Computed values

GaZn₃La₂Ge₄ [P4̄m2], Zn_{La} (q = 0) center, simulation box of 30 atoms; r²SCAN+SOC; electronic density of states near the Fermi level (within about 0.4 eV): 0.271 states/eV per atom
CoRh₅ [P3̄m1], (101̄0) slab, film 9.2 angstroms in thickness; GGA-PBEsol; workfunction: 4.92 eV
Ni₇V [Amm2]; r²SCAN; theoretical band gap Eg: 0.00 eV
TiCaN₂ [Pmmn], Se_{N} center (6-fold site), substituted fraction x = 1/16; r²SCAN+D3(BJ); theoretical largest eigenvalue gap in the neighborhood of the Fermi level: 0.963 eV; theoretical highest occupied to lowest unoccupied eigenvalue gap: 0.000 eV
Al₃NiCoRh [P3m1], (112̄0) slab, film 8.2 angstroms in thickness; GGA-PBEsol; magnetic moment: 0.00 μB per atom
AlIn₅N₃As₃ [Cm]; r²SCAN+SOC; electronic density of states near the Fermi level (within about 0.4 eV): 0.049 states/eV per atom
A15 Nb₃Si; HSE; electronic density of states near the Fermi level (within about 0.4 eV): 0.890 states/eV per atom
Cu₂RuTa [I4/mmm], (100) slab, film 9.1 angstroms in thickness; r²SCAN+SOC; theoretical band gap Eg: 0.00 eV
Zn₇AuPt₂ [P3m1]; r²SCAN; mean atomic volume: 16.3 Å³ per atom
Y6Zn5Al [Cmmm]; optPBE-vdW (remark: doubtful: it includes the strain energy of another functional's geometry); formation energy: -0.41 eV/atom
Mg₂STe [R3m], (112̄0) slab, film 6.4 angstroms in thickness; HSE; theoretical Eg (direct): 3.256 eV
Zn₄CdSe₂Te₃ [Cm]; r²SCAN; effective mass of electrons: 0.11 mₑ